Crystal; Space group; Method; Result
Mg2Ni2Sn; Immm; r2SCAN; "interband ε2 (3 eV) 17; interband ε2 (5 eV) 6.5"
Sr₃Ga₃Ge₂; #63; r2SCAN; "interband ε2 (3 eV) 13; interband ε2 (5 eV) 5.7"
Sr₂Au₃P; #69; r2SCAN; "interband ε2 (0.5 eV) 15; interband ε2 (0.75 eV) 17; interband ε2 (1 eV) 21; interband ε2 (1.25 eV) 23; interband ε2 (1.5 eV) 17; interband ε2 (2 eV) 14"
AgZn₄Ga; #216; r2SCAN; "interband ε2 (0.5 eV) 120; interband ε2 (0.75 eV) 147; interband ε2 (1 eV) 113; interband ε2 (1.25 eV) 55; interband ε2 (1.5 eV) 35; interband ε2 (2 eV) 32"
Nb2(PO4)3; C2/c; r2SCAN; "interband ε2 (3 eV) 0.00; interband ε2 (5 eV) 4.3"
Ba₃Pd₄In₄; #217; r2SCAN; "interband ε2 (3 eV) 7.5; interband ε2 (5 eV) 3.7"
Mg₄Pd₂GeSi; #187; r2SCAN; "interband ε2 (0.5 eV) 21; interband ε2 (0.75 eV) 16; interband ε2 (1 eV) 11; interband ε2 (1.25 eV) 13; interband ε2 (1.5 eV) 18; interband ε2 (2 eV) 21"
ScPd₂In₂; #166; r2SCAN; "interband ε2 (0.5 eV) 21; interband ε2 (0.75 eV) 32; interband ε2 (1 eV) 37; interband ε2 (1.25 eV) 41; interband ε2 (1.5 eV) 26; interband ε2 (2 eV) 19"
HfNiIrZn; #119; r2SCAN; "interband ε2 (3 eV) 13; interband ε2 (5 eV) 12"
La₆Ag₅Au; #65; r2SCAN; "interband ε2 (3 eV) 6.2; interband ε2 (5 eV) 5.2"
ScPd3Ga2; P-3m1; r2SCAN; "interband ε2 (3 eV) 10; interband ε2 (5 eV) 8.8"
SrAuSn; #62; r2SCAN; "interband ε2 (3 eV) 12; interband ε2 (5 eV) 5.1"
La₂MgNi; #123; r2SCAN; "interband ε2 (3 eV) 11; interband ε2 (5 eV) 6.0"
Pd₅Sn₇; #107; r2SCAN; "interband ε2 (3 eV) 12; interband ε2 (5 eV) 7.5"
FeAl; Imma; r2SCAN; "interband ε2 (3 eV) 13; interband ε2 (5 eV) 13"
Ca2Rh5InGa2; P4/mbm; r2SCAN; "interband ε2 (0.5 eV) 84; interband ε2 (0.75 eV) 44; interband ε2 (1 eV) 22; interband ε2 (1.25 eV) 20; interband ε2 (1.5 eV) 20; interband ε2 (2 eV) 17"